Simulation summary

At the r²SCAN level, neutral Oᵢ in K₂RuF₆ in P3̄m1 (27-atom supercell) shows a largest displacement of a host atom of 1.073 Å.
According to GGA-PBEsol, Ti₇Fe₆ in R3̄m has a ΔE_f of -0.29 eV atom⁻¹.
According to PET-OMAD-S (machine-learned potential), a neutral Cu vacancy in BaCu2Si in R-3m (32-atom cell, from the pure elements) has an E_f of 0.58 eV.
At the MACE-MPA-0 (machine-learned potential) level, a (001)-oriented surface of KScTi₂O₆ in C2/c (11.7 Å slab) shows a surface energy γ of 0.66 J/m^2.
According to HSE, a (010)-oriented surface of Mg₃S₂Se in Cc (6.1 Å slab) has an E_vac − E_CBM of 2.82 eV.
At the r²SCAN level, La₄ZnCdAs₈ in I4̄2m shows a ΔE_f of -1.08 eV atom⁻¹.
At the AM05 level, Ag_Ni in MgNi₂ in Fd3̄m (1/16 substitution) shows a density of states within about 0.4 eV of the Fermi energy of 0.893 states/eV per atom.
At the r²SCAN level, a (112̄0)-oriented surface of RbK₃Na₂As₂ in P3m1 (8.0 Å slab) shows an E_vac − E_CBM of 2.26 eV.
According to r²SCAN, Zr_Hf in Ti₂Hf₂MoC₅ in R3̄m (1/8 substitution) has a unit-cell parameter a of 3.154 Å, a unit-cell parameter c of 38.69 Å, an average nearest-neighbor distance at the 6-coordinate dopant site of 2.291 Å and a relative change in volume per atom of 0.242 %.
At the r²SCAN level, a (101)-oriented surface of TiNb₂ in I4/mmm (12.4 Å slab) shows an average nearest-neighbor distance of 2.705 Å, a height difference between the highest and lowest nuclei in the film of 10.93 Å and a minimum distance between any two atoms of 2.576 Å.
According to r²SCAN, a sheet of NiTa2S6 has a WF of 5.63 eV.
According to DFT-LDA, O_N (site 2 of 2) in MgSc₃N in P1 (1/6 substitution) has a density of states within about 0.4 eV of the Fermi energy of 0.980 states/eV per atom.